Simulation summary

| Compound | Case | Method | Remark | Result |
|---|---|---|---|---|
| amorphous 10:1:1 indium-gallium-zinc oxide | mean spectrum of 8 random O atoms, defect-free, melt-quenched sample 5, broadened by 1 eV, energy scale aligned to the experimental peak of ZnO | r2SCAN with a full core hole | such values missed their lab check; a learned potential made the glass | O K-edge onset energy (σ = 0.25 Mb) 531.58 eV; normalized first moment of the O K-edge XAS spectrum over 528–548 eV 538.27 eV; O K-edge NEXAFS peak position (1st of 2) 533.5 eV; O K-edge photoabsorption peak location (no. 2 of 2) 538.3 eV |
| amorphous 3:2:1 indium-gallium-zinc oxide | O atom (neighbours Ga at 2.08 Å (which has 4 O), In at 2.09 Å (5 O), In at 2.14 Å (5 O), In at 2.50 Å (6 O); 2.47 Å from the defect) at an O vacancy (charge +2; the missing O was bonded to 1 In, 1 Ga and 1 Zn; nearest metals Ga at 2.2 Å, In at 2.5 Å, Zn at 2.6 Å, In at 3.1 Å and Ga at 3.5 Å), broadening of 1 eV, energy axis shifted so the ZnO peak matches experiment | r2SCAN with a full core hole | such values missed their lab check; a learned potential made the glass | O K-edge onset energy (σ = 0.25 Mb) 531.52 eV; normalized first moment of the O K-edge XAS spectrum over 528–548 eV 538.35 eV; O K-edge NEXAFS peak position (1st of 4) 532.7 eV; O K-edge photoabsorption peak location (no. 2 of 4) 536.6 eV; O K-edge XANES peak position (peak 3 of 4) 538.8 eV; position of the 4th of 4 absorption peaks at the O K edge 545.2 eV |
| amorphous GaZnO_x (Ga/Zn = 5/1) | O atom (neighbours Ga at 1.84 Å (which has 4 O), Ga at 1.89 Å (5 O), Zn at 2.02 Å (5 O)), defect-free, melt-quenched sample 8, broadened by 1 eV, energy scale aligned to the experimental peak of ZnO | r2SCAN with a full core hole | such values missed their lab check; a learned potential made the glass | O K-edge onset energy (σ = 0.25 Mb) 532.67 eV; normalized first moment of the O K-edge XAS spectrum over 528–548 eV 538.49 eV; O K-edge NEXAFS peak position (1st of 3) 534.5 eV; O K-edge photoabsorption peak location (no. 2 of 3) 536.5 eV; O K-edge XANES peak position (peak 3 of 3) 544.7 eV |
| amorphous InZnO_x (In/Zn = 5/1) | O atom (neighbours Zn at 1.92 Å (which has 4 O), Zn at 2.07 Å (5 O), In at 2.08 Å (5 O)), defect-free, melt-quenched sample 7, broadened by 1 eV, energy scale aligned to the experimental peak of ZnO | LAK with a full core hole on r2SCAN geometries | such values missed their lab check; a learned potential made the glass | O K-edge onset energy (σ = 0.25 Mb) 531.23 eV; normalized first moment of the O K-edge XAS spectrum over 528–548 eV 538.11 eV; O K-edge NEXAFS peak position (1st of 2) 534.5 eV; O K-edge photoabsorption peak location (no. 2 of 2) 540.2 eV |
| amorphous InGaO_x (In/Ga = 2/1) | O atom (neighbours In at 2.08 Å (which has 5 O), In at 2.15 Å (5 O), In at 2.15 Å (5 O), In at 2.42 Å (6 O)), defect-free, melt-quenched sample 1, broadened by 1 eV, energy scale aligned to the experimental peak of ZnO | r2SCAN with a full core hole | such values missed their lab check; a learned potential made the glass | O K-edge onset energy (σ = 0.25 Mb) 531.75 eV; normalized first moment of the O K-edge XAS spectrum over 528–548 eV 538.28 eV; O K-edge NEXAFS peak position (1st of 3) 533.5 eV; O K-edge photoabsorption peak location (no. 2 of 3) 538.6 eV; O K-edge XANES peak position (peak 3 of 3) 544.6 eV |
| low-density a-InGaZnO₄ model with ρ = 5.24 g·cm⁻³ | O atom (of a hydroxyl; neighbours In at 2.02 Å (which has 4 O), In at 2.12 Å (5 O); H at 0.996 Å; 1.0 Å from the defect) at interstitial H (charge +1; as a hydroxyl; nearest metals Zn at 2.4 Å, In at 2.5 Å, In at 2.7 Å, In at 2.7 Å and Zn at 3.6 Å), broadening of 1 eV, energy axis shifted so the ZnO peak matches experiment | r2SCAN with a full core hole | such values missed their lab check; a learned potential made the glass | O K-edge onset energy (σ = 0.25 Mb) 532.68 eV; normalized first moment of the O K-edge XAS spectrum over 528–548 eV 539.62 eV; O K-edge NEXAFS peak position (1st of 2) 534.0 eV; O K-edge photoabsorption peak location (no. 2 of 2) 539.4 eV |
| amorphous Ga-Zn oxide (Ga:Zn = 1:1) | O atom (neighbours Ga at 1.85 Å (which has 4 O), Ga at 1.96 Å (5 O), Zn at 2.03 Å (4 O)), defect-free, quenched sample 4, 1 eV broadening, energy scale calibrated to ZnO's measured peak | r2SCAN with half a core hole | such values missed their lab check; a learned potential made the glass | O K-edge onset energy (σ = 0.25 Mb) 532.44 eV; normalized first moment of the O K-edge XAS spectrum over 528–548 eV 538.70 eV; O K-edge NEXAFS peak position (1st of 2) 537.4 eV; O K-edge photoabsorption peak location (no. 2 of 2) 545.9 eV |
| amorphous 3:1:2 indium-gallium-zinc oxide | O atom (neighbours Zn at 1.95 Å (which has 4 O), In at 2.06 Å (6 O), In at 2.08 Å (5 O)), defect-free, melt-quenched sample 7, broadened by 1 eV, energy scale aligned to the experimental peak of ZnO | r2SCAN with a full core hole | such values missed their lab check; a learned potential made the glass | O K-edge onset energy (σ = 0.25 Mb) 531.27 eV; normalized first moment of the O K-edge XAS spectrum over 528–548 eV 538.53 eV; O K-edge NEXAFS peak position (1st of 5) 533.2 eV; O K-edge photoabsorption peak location (no. 2 of 5) 534.7 eV; O K-edge XANES peak position (peak 3 of 5) 538.0 eV; position of the 4th of 5 absorption peaks at the O K edge 540.6 eV |
| amorphous InGaO_x (In/Ga = 1/1) | mean spectrum of 8 random O atoms, defect-free, melt-quenched sample 5, broadened by 1 eV, energy scale aligned to the experimental peak of ZnO | LAK with a full core hole on r2SCAN geometries | such values missed their lab check; a learned potential made the glass | O K-edge onset energy (σ = 0.25 Mb) 531.83 eV; normalized first moment of the O K-edge XAS spectrum over 528–548 eV 538.50 eV; O K-edge NEXAFS peak position (1st of 2) 533.7 eV; O K-edge photoabsorption peak location (no. 2 of 2) 537.9 eV |
| amorphous In-Ga-Zn oxide (In:Ga:Zn = 2:1:1) | O atom (neighbours Ga at 1.83 Å (which has 4 O), Zn at 2.04 Å (4 O), In at 2.13 Å (5 O), Zn at 2.32 Å (4 O); 2.01 Å from the defect) at an O vacancy (charge +2; the missing O was bonded to 1 In, 1 Ga and 2 Zn; nearest metals Zn at 1.9 Å, In at 2.4 Å, Zn at 2.8 Å, Ga at 2.8 Å and Ga at 3.6 Å), 1 eV broadening, energy scale calibrated to ZnO's measured peak | r2SCAN with a full core hole | such values missed their lab check; a learned potential made the glass; includes a lasting rearrangement of the glass | O K-edge onset energy (σ = 0.25 Mb) 532.26 eV; normalized first moment of the O K-edge XAS spectrum over 528–548 eV 538.39 eV; photon energy hν of the single maximum in the O K-edge photoabsorption cross-section 535.3 eV |
| amorphous InGaO_x (In/Ga = 1/5) | O atom (neighbours Ga at 1.90 Å (which has 4 O), Ga at 1.93 Å (4 O), Ga at 1.97 Å (4 O); 1.5 Å from the defect) at an O vacancy (charge +2; the missing O was bonded to 3 Ga; nearest metals Ga at 1.4 Å, Ga at 2.2 Å, Ga at 2.4 Å, Ga at 3.4 Å and Ga at 3.5 Å), broadening of 1 eV, energy axis shifted so the ZnO peak matches experiment | r2SCAN with half a core hole | such values missed their lab check; a learned potential made the glass; the structure isn't a minimum in HSE06; includes a lasting rearrangement of the glass | O K-edge onset energy (σ = 0.25 Mb) 532.67 eV; normalized first moment of the O K-edge XAS spectrum over 528–548 eV 538.91 eV; O K-edge NEXAFS peak position (1st of 2) 535.6 eV; O K-edge photoabsorption peak location (no. 2 of 2) 545.9 eV |
| amorphous InZnO_x (In/Zn = 1/2) | O atom (neighbours Zn at 1.93 Å (which has 4 O), Zn at 1.96 Å (4 O), In at 2.16 Å (6 O), Zn at 2.28 Å (5 O); 3.98 Å from the defect) at an O vacancy (charge 0; the missing O was bonded to 1 In and 3 Zn; nearest metals Zn at 1.5 Å, Zn at 1.7 Å, Zn at 1.8 Å, In at 2.8 Å and In at 2.9 Å), broadening of 1 eV, energy axis shifted so the ZnO peak matches experiment | r2SCAN with a full core hole | such values missed their lab check; a learned potential made the glass | O K-edge onset energy (σ = 0.25 Mb) 531.85 eV; normalized first moment of the O K-edge XAS spectrum over 528–548 eV 538.41 eV; photon energy hν of the single maximum in the O K-edge photoabsorption cross-section 534.6 eV |